Computed values

With r2SCAN+rVV10, we obtain for C<sub>4</sub>H<sub>6</sub>CdN<sub>8</sub>S<sub>2</sub> (P2<sub>1</sub>/c, no. 14) an E<sub>exf</sub> of 17.2 meV Å⁻², an exfoliation energy of 17 meV per atom, a single-layer ionization energy (IE) of 5.00 eV and a monolayer EA of 1.49 eV.
With r2SCAN+rVV10, we obtain for GeSb (C2/m) an E<sub>exf</sub> of 20.3 meV Å⁻², an exfoliation energy of 83 meV per atom and a single-layer ionization energy (IE) of 5.17 eV.
With r2SCAN+rVV10, we obtain for C<sub>9</sub>H<sub>10</sub>HoNO<sub>9</sub> (P-1, no. 2) (remark: 4f levels left out) an E<sub>exf</sub> of 43.2 meV Å⁻², an exfoliation energy of 43 meV per atom, a single-layer ionization energy (IE) of 4.95 eV and a monolayer EA of 1.79 eV.
With r2SCAN+rVV10, we obtain for La(NO3)3 (P21/c) an E<sub>exf</sub> of 13.7 meV Å⁻², an exfoliation energy of 17 meV per atom, a single-layer ionization energy (IE) of 8.56 eV, a monolayer EA of 4.67 eV and a vertical distance between the top and bottom atoms of a layer of 9.61 Å.
With r2SCAN+rVV10, we obtain for GaAlF4 (C2/m) an E<sub>exf</sub> of 16.3 meV Å⁻², an exfoliation energy of 34 meV per atom, a rigid-layer exfoliation energy of 22.8 meV Å⁻² and a single-layer ionization energy (IE) of 6.55 eV.
With r2SCAN+rVV10, we obtain for SnS (P-1) an E<sub>exf</sub> of 29.3 meV Å⁻², an exfoliation energy of 126 meV per atom, a single-layer ionization energy (IE) of 4.96 eV and a monolayer EA of 3.07 eV.
Calculations on AgCuSr<sub>2</sub> (R3m, no. 160) with r2SCAN+rVV10 yield an E<sub>exf</sub> of 44.4 meV Å⁻², an exfoliation energy of 192 meV per atom, a monolayer density of states at the Fermi level of 0.67 per eV per atom, a single-layer work function Φ of 2.97 eV and a vertical distance between the top and bottom atoms of a layer of 3.94 Å.
Calculations on MoTi<sub>2</sub>Te<sub>6</sub> (C2/m, no. 12) with r2SCAN+rVV10 yield an E<sub>exf</sub> of 20.8 meV Å⁻², an exfoliation energy of 82 meV per atom, an exfoliation energy relative to a lower-energy bulk stacking of 22.0 meV Å⁻², a monolayer density of states at the Fermi level of 0.35 per eV per atom and a single-layer work function Φ of 4.96 eV.
With r2SCAN+rVV10, we obtain for In2Sn2Se5 (C2/m) an E<sub>exf</sub> of 18.2 meV Å⁻², an exfoliation energy of 57 meV per atom and a single-layer ionization energy (IE) of 5.16 eV.
Calculations on CuRh<sub>2</sub>Ba<sub>6</sub> (C2/m, no. 12) with r2SCAN+rVV10 yield an E<sub>exf</sub> of 29.9 meV Å⁻², an exfoliation energy of 176 meV per atom, a monolayer density of states at the Fermi level of 0.55 per eV per atom, a single-layer work function Φ of 2.18 eV and a vertical distance between the top and bottom atoms of a layer of 3.38 Å.
Calculations on PdP<sub>2</sub>S<sub>6</sub> (C2, no. 5) with r2SCAN+rVV10 yield an E<sub>exf</sub> of 17.1 meV Å⁻², an exfoliation energy of 55 meV per atom, a single-layer ionization energy (IE) of 6.44 eV and a monolayer EA of 5.51 eV.
With r2SCAN+rVV10, we obtain for C<sub>5</sub>H<sub>8</sub>CuO<sub>5</sub> (P2<sub>1</sub>/c, no. 14) an E<sub>exf</sub> of 13.2 meV Å⁻², an exfoliation energy of 14 meV per atom, a single-layer ionization energy (IE) of 5.58 eV and a monolayer EA of 3.73 eV.
With r2SCAN+rVV10, we obtain for Ba3CaPd2 (C2/m) an E<sub>exf</sub> of 34.4 meV Å⁻², an exfoliation energy of 200 meV per atom, a monolayer density of states at the Fermi level of 0.87 per eV per atom, a single-layer work function Φ of 2.29 eV and a single-layer total magnetization of 0.19 μB per formula unit.
Calculations on LiMnCl4 (P-1) with r2SCAN+U+rVV10 yield an E<sub>exf</sub> of 12.1 meV Å⁻², an exfoliation energy of 45 meV per atom, a single-layer ionization energy (IE) of 8.07 eV and a monolayer EA of 6.62 eV.
Calculations on SbS2 (C2/m) with r2SCAN+rVV10 yield an E<sub>exf</sub> of 22.1 meV Å⁻², an exfoliation energy of 110 meV per atom and a single-layer ionization energy (IE) of 5.57 eV.
Calculations on HfMnSe<sub>3</sub> (Ama2, no. 40) with r2SCAN+rVV10 yield an E<sub>exf</sub> of 16.7 meV Å⁻², an exfoliation energy of 42 meV per atom, an exfoliation energy relative to a lower-energy bulk stacking of 17.8 meV Å⁻² and a single-layer ionization energy (IE) of 5.97 eV.
With r2SCAN+rVV10, we obtain for Tl2(SeO3)3 (P21/c) an E<sub>exf</sub> of 20.7 meV Å⁻², an exfoliation energy of 38 meV per atom, a single-layer ionization energy (IE) of 7.12 eV and a monolayer EA of 4.07 eV.
With r2SCAN+rVV10, we obtain for VTe2 (C2/m) an E<sub>exf</sub> of 21.8 meV Å⁻², an exfoliation energy of 87 meV per atom, a monolayer density of states at the Fermi level of 0.35 per eV per atom, a single-layer work function Φ of 5.01 eV and a single-layer total magnetization of 1.3 μB per formula unit.
With r2SCAN+rVV10, we obtain for PuICl (P3m1, no. 156) an E<sub>exf</sub> of 13.9 meV Å⁻², an exfoliation energy of 68 meV per atom, a monolayer density of states at the Fermi level of 0.82 per eV per atom and a ΔV<sub>vac</sub> across the monolayer of 0.03 eV.
Calculations on ordered CaI<sub>0.5</sub>Br<sub>1.5</sub> (P-3m1, no. 164) with r2SCAN+rVV10 yield an E<sub>exf</sub> of 9.4 meV Å⁻², an exfoliation energy of 50 meV per atom, a single-layer ionization energy (IE) of 7.49 eV and a monolayer EA of 2.60 eV.
Calculations on MgAg<sub>2</sub>P<sub>2</sub>S<sub>6</sub> (C2/c, no. 15) with r2SCAN+rVV10 yield an E<sub>exf</sub> of 19.7 meV Å⁻², an exfoliation energy of 62 meV per atom, a single-layer ionization energy (IE) of 6.40 eV and a monolayer EA of 3.37 eV.
Calculations on C<sub>12</sub>H<sub>8</sub>CoN<sub>2</sub>O<sub>6</sub> (C2/c, no. 15) with r2SCAN+rVV10 yield an E<sub>exf</sub> of 25.7 meV Å⁻², an exfoliation energy of 47 meV per atom, a single-layer ionization energy (IE) of 4.20 eV and a monolayer EA of 3.50 eV.
With r2SCAN+U+rVV10, we obtain for Fe2(C2O4)(HPO4)2·2H2O (P-1) an E<sub>exf</sub> of 32.2 meV Å⁻², an exfoliation energy of 58 meV per atom, a rigid-layer exfoliation energy of 46.0 meV Å⁻² and a single-layer ionization energy (IE) of 7.29 eV.
With r2SCAN+rVV10, we obtain for NpBr<sub>2</sub>F (R3m, no. 160) an E<sub>exf</sub> of 12.4 meV Å⁻², an exfoliation energy of 46 meV per atom and a ΔV<sub>vac</sub> across the monolayer of 0.32 eV.
Calculations on ZnHPO4·H2O (P-1) with r2SCAN+rVV10 yield an E<sub>exf</sub> of 46.0 meV Å⁻², an exfoliation energy of 37 meV per atom, a rigid-layer exfoliation energy of 63.9 meV Å⁻² and a single-layer ionization energy (IE) of 6.05 eV.
With r2SCAN+rVV10, we obtain for GeSbSe (Pnna) an E<sub>exf</sub> of 17.1 meV Å⁻², an exfoliation energy of 82 meV per atom and a single-layer ionization energy (IE) of 5.67 eV.
Calculations on Bi<sub>2</sub>TeS<sub>2</sub> (R-3m, no. 166) with r2SCAN+rVV10 yield an E<sub>exf</sub> of 17.9 meV Å⁻², an exfoliation energy of 54 meV per atom, a single-layer ionization energy (IE) of 6.49 eV and a monolayer EA of 4.80 eV.
Calculations on ScAt<sub>3</sub> (C2/m, no. 12) with r2SCAN+rVV10 yield an E<sub>exf</sub> of 13.3 meV Å⁻², an exfoliation energy of 78 meV per atom and an exfoliation energy relative to a lower-energy bulk stacking of 13.9 meV Å⁻².
Calculations on LuSeCl (Pmmn, no. 59) with r2SCAN+rVV10 yield an E<sub>exf</sub> of 14.1 meV Å⁻², an exfoliation energy of 51 meV per atom, a single-layer ionization energy (IE) of 6.39 eV and a monolayer EA of 3.73 eV.
With r2SCAN+rVV10, we obtain for La<sub>8</sub>CN<sub>3</sub> (C2/m, no. 12) an E<sub>exf</sub> of 79.2 meV Å⁻², an exfoliation energy of 314 meV per atom, a monolayer density of states at the Fermi level of 0.54 per eV per atom, a single-layer work function Φ of 3.63 eV and a single-layer total magnetization of 0.44 μB per formula unit.
Calculations on PtBa<sub>4</sub>P (P2/m, no. 10) with r2SCAN+rVV10 yield an E<sub>exf</sub> of 34.3 meV Å⁻², an exfoliation energy of 209 meV per atom, an exfoliation energy relative to a lower-energy bulk stacking of 34.7 meV Å⁻², a monolayer density of states at the Fermi level of 0.69 per eV per atom and a single-layer work function Φ of 2.75 eV.
Calculations on hafnium nitride iodide (R-3m, no. 166) with r2SCAN+rVV10 yield an E<sub>exf</sub> of 18.7 meV Å⁻², an exfoliation energy of 37 meV per atom and a single-layer ionization energy (IE) of 5.32 eV.